Computed values

| crystal | symmetry | functional | remark | result |
|---|---|---|---|---|
| body-centered cubic Na(111)/hexagonal K3Sb(0001) stack | - | r2SCAN+rVV10 with HSE06 band edges | this method failed a lab check: a barrier's change between two metals on one substrate | electron barrier -0.0719 eV; hole barrier 0.940 eV |
| tetragonal Zr3Te(101)/cubic C(110) stack, fit 2 | - | r2SCAN+rVV10 with HSE06 band edges | this method failed a lab check: a barrier's change between two metals on one substrate | electron barrier 4.34 eV; hole barrier 0.963 eV |
| Ge1−xSnx (x = 0.0625)/Si1−xGex (x = 0.21875) heterostructure, pseudomorphic on Si0.5Ge0.5(001) | - | HSE06 + SOC | - | electron barrier from the first layer into the second -0.426 eV; hole barrier from the first layer into the second 0.818 eV; calculated first layer's gap 0.479 eV; calculated second layer's gap 0.870 eV |
| mullite-type Bi2Al4O9(010) deposited on orthorhombic perovskite BaTiO3(010) | - | r2SCAN+rVV10 | - | work of separation 0.499 J/m²; shortest distance across 2.23 Å; interface dipole -0.803 eV |
| cubic CsF(100) on top of rhombohedral RbErS2(0001) | - | r2SCAN+rVV10 with HSE06 band edges | 4f levels left out | valence offset (film less substrate) -3.02 eV; conduction offset (film less substrate) 1.17 eV |
| ZrHf3MgCa3O12 | P1 | DFT (r2SCAN) | - | energy of formation -3.6 eV per atom |
| NiSi on AlGaSb2(110) | - | DFT (r2SCAN) | - | interface energy 0.943 J/m² |
| cubic RbF(100) deposited on cubic ZnSe(110), fit 2 | - | r2SCAN+rVV10 | - | work of separation 0.172 J/m²; shortest distance across 3.39 Å; interface dipole -0.268 eV |
| SrxCa1−xHfO3 (x = 0.5)/AgNbO3 heterostructure, pseudomorphic on Sr0.5Ca0.5HfO3(001) | - | a dielectric-dependent hybrid + SOC | - | hole barrier from the first layer into the second -1.32 eV; calculated first layer's gap 6.49 eV; calculated second layer's gap 2.21 eV |
| Fm-3m Pt(100) on Fm-3m LaSb(100), fit 2 | - | r2SCAN+rVV10 | - | work of separation 3.06 J/m²; shortest distance across 2.61 Å; contact potential 1.85 eV |
| cubic NaCl(100) on top of orthorhombic Zn2SnO4(001) [spinel (100)] | - | r2SCAN+rVV10 with HSE06 band edges | - | valence offset (film less substrate) -0.919 eV; conduction offset (film less substrate) 2.95 eV |
| rhombohedral MoB2(01-12)/hexagonal InN(0001)B stack, fit 3 | - | r2SCAN+rVV10 with HSE06 band edges | this method failed a lab check: a barrier's change between two metals on one substrate | electron barrier -0.711 eV; hole barrier 1.40 eV |